Calculated properties

gas-phase dissociation Mg(NH2)(NEt2) → Mg(NH2) + NEt2 / ωB97M-V//ωB97X-D3(BJ) (remark: not checked against measurements) / bond dissociation energy at 0 K 3.10 eV
H atom loss from gaseous RuH4 to form RuH3 / ωB97M-V//ωB97X-D3(BJ) (remark: not checked against measurements) / bond dissociation energy at 0 K 2.86 eV
gas-phase dissociation InMe(OSiMe3) → In(OSiMe3) + CH3 / B2GP-PLYP-D3(BJ)//ωB97X-D3(BJ) (remark: not checked against measurements) / bond dissociation energy at 0 K 0.45 eV
gas-phase dissociation SiMe(SH) → SiMe + SH / r2SCAN-D4//ωB97X-D3(BJ) (remark: not checked against measurements) / bond dissociation energy at 0 K 3.75 eV
gas-phase dissociation SiMe3(CH2tBu) → SiMe2(CH2tBu) + CH3 / r2SCAN-D4//ωB97X-D3(BJ) (remark: not checked against measurements) / bond dissociation energy at 0 K 3.55 eV
gas-phase dissociation Hf(NHMe)(OMe)3 → Hf(OMe)3 + NHMe / PBE0-D3(BJ)//ωB97X-D3(BJ) (remark: not checked against measurements) / bond dissociation energy at 0 K 4.00 eV
H atom loss from gaseous MnH(CO)3 to form Mn(CO)3 / r2SCAN-D4//ωB97X-D3(BJ) (remark: not checked against measurements; a ground state's spin is unsure) / bond dissociation energy at 0 K 2.46 eV
gas-phase dissociation SiMe2(NMe2)2 → SiMe2(NMe2) + NMe2 / r2SCAN-D4//ωB97X-D3(BJ) (remark: not checked against measurements) / bond dissociation energy at 0 K 3.72 eV
the gas-phase dissociation MoMeF5 → MoF5 + CH3 / PBE0-D3(BJ)//ωB97X-D3(BJ) (remark: not checked against measurements) / bond dissociation energy at 0 K 1.03 eV
Cl atom loss from gaseous VCl3(SH) to form VCl2(SH) / r2SCAN-D4//ωB97X-D3(BJ) (remark: not checked against measurements) / bond dissociation energy at 0 K 3.58 eV
the gas-phase dissociation SnCl2(OtBu) → SnCl(OtBu) + Cl / ωB97M-V//ωB97X-D3(BJ) (remark: not checked against measurements) / bond dissociation energy at 0 K 1.86 eV
H atom loss from gaseous AlHI2 to form AlI2 / B2GP-PLYP-D3(BJ)//ωB97X-D3(BJ) (remark: not checked against measurements) / bond dissociation energy at 0 K 3.27 eV
gas-phase fragmentation of V(OH) into atomic vanadium and OH / r2SCAN-D4//ωB97X-D3(BJ) (remark: not checked against measurements; a ground state's spin is unsure) / bond dissociation energy at 0 K 4.96 eV
gas-phase dissociation TiMeF2 → TiMeF + F / B2GP-PLYP-D3(BJ)//ωB97X-D3(BJ) (remark: not checked against measurements) / bond dissociation energy at 0 K 6.45 eV
gas-phase dissociation c-C2H4O → C2H3O (SMILES [CH]1CO1) + H, parent molecule: ethylene oxide / PBE0-D3(BJ)//ωB97X-D3(BJ) (remark: not checked against measurements) / bond dissociation energy at 0 K 4.27 eV
unimolecular gas-phase decomposition of Rh(C2H4)(CO) to Rh(CO) + C2H4 / CCSD(T)//ωB97X-D3(BJ) (remark: not checked against measurements) / bond dissociation energy at 0 K 1.35 eV
the gas-phase dissociation FeH → Fe + H / PBE0-D3(BJ)//ωB97X-D3(BJ) (remark: not checked against measurements) / bond dissociation energy at 0 K 2.01 eV
F atom loss from gaseous PO2F to form PO2 / B2GP-PLYP-D3(BJ)//ωB97X-D3(BJ) (remark: not checked against measurements) / bond dissociation energy at 0 K 5.04 eV
gas-phase dissociation Pt(CO)2(NCMe) → Pt(CO)2 + MeCN, NCMe: acetonitrile / ωB97M-V//ωB97X-D3(BJ) (remark: not checked against measurements) / bond dissociation energy at 0 K 0.36 eV
Br atom loss from gaseous MgClBr to form MgCl / r2SCAN-D4//ωB97X-D3(BJ) (remark: not checked against measurements) / bond dissociation energy at 0 K 4.09 eV
the gas-phase dissociation PtBr → Pt + Br / PBE0-D3(BJ)//ωB97X-D3(BJ) (remark: not checked against measurements; a ground state's spin is unsure) / bond dissociation energy at 0 K 2.93 eV
gas-phase dissociation HNMe2 → NHMe + CH3, parent molecule: dimethylamine / CCSD(T)//ωB97X-D3(BJ) (remark: not checked against measurements) / bond dissociation energy at 0 K 3.41 eV
gas-phase dissociation tBuCOOH → (CH3)2CC(O)OH + CH3, parent molecule: pivalic acid / ωB97M-V//ωB97X-D3(BJ) (remark: not checked against measurements) / bond dissociation energy at 0 K 3.31 eV
gas-phase dissociation ZnMe2(thf) → ZnMe(thf) + CH3, thf: tetrahydrofuran / ωB97M-V//ωB97X-D3(BJ) (remark: not checked against measurements) / bond dissociation energy at 0 K 3.25 eV
the gas-phase dissociation AlH(OH)2 → AlH(OH) + OH / PBE0-D3(BJ)//ωB97X-D3(BJ) (remark: not checked against measurements) / bond dissociation energy at 0 K 5.29 eV
unimolecular gas-phase decomposition of HfF2(NH2) to HfF2 + NH2 / PBE0-D3(BJ)//ωB97X-D3(BJ) (remark: not checked against measurements; the spin-orbit correction may lower a closed shell slightly too much) / bond dissociation energy at 0 K 4.53 eV
the gas-phase dissociation Co(CO)(NO)(CNMe) → Co(CO)(NO) + CNMe, CNMe: methyl isocyanide / B2GP-PLYP-D3(BJ)//ωB97X-D3(BJ) (remark: not checked against measurements) / bond dissociation energy at 0 K 1.69 eV
I atom loss from gaseous CH2ClI to form CH2Cl / r2SCAN-D4//ωB97X-D3(BJ) (remark: not checked against measurements) / bond dissociation energy at 0 K 1.93 eV
gas-phase dissociation RuCpCl(CO) → RuCl(CO) + Cp / ωB97M-V//ωB97X-D3(BJ) (remark: not checked against measurements; a ground state's spin is unsure) / bond dissociation energy at 0 K 4.04 eV
H atom loss from gaseous AlH3(C2H4) to form AlH2(C2H4) / PBE0-D3(BJ)//ωB97X-D3(BJ) (remark: not checked against measurements) / bond dissociation energy at 0 K 2.60 eV
gas-phase dissociation NHEt → NEt + H, parent molecule: ethylaminyl radical / ωB97M-V//ωB97X-D3(BJ) (remark: not checked against measurements) / bond dissociation energy at 0 K 3.63 eV
gas-phase dissociation Te2 → Te + Te, parent molecule: ditellurium / ωB97M-V//ωB97X-D3(BJ) (remark: not checked against measurements) / bond dissociation energy at 0 K 2.15 eV